First-principles data

We ran LAK on r2SCAN geometries on a Zn atom (bonded to 4 O at 1.88 to 1.98 Å) in low-density non-crystalline InGaZnO₄ (mass density 5.24 g/cm³) (defect-free, quenched sample 4) (remark: such values missed their lab check; a learned potential made the glass) and found that its ⁶⁷Zn quadrupolar coupling constant C_Q is 19.8 MHz.